| Formula | Space group | System | Functional | Exfoliation energy in HSE06+TS [meV/Å²] |
|---|---|---|---|---|
| 2H-GaS | - | scheme: MBD-FI, parts: layers | HSE06+TS (on r²SCAN+rVV10's structures) | 22.0 |
| tetradymite (Bi2Te2S) | R-3m | scheme: MBD-FI, parts: layers | HSE06+TS (on r²SCAN+rVV10's structures) | 15.7 |
| Ta₃Te₄Se₂ | C2/m | scheme: MBD-FI, parts: layers | HSE06+TS (on r²SCAN+rVV10's structures, with its gain from restacking) | 33.58 |
| IrNb₉S₂₀ | P1̄ | scheme: MBD-FI, parts: layers | HSE06+TS (on r²SCAN+rVV10's structures) | 34.0 |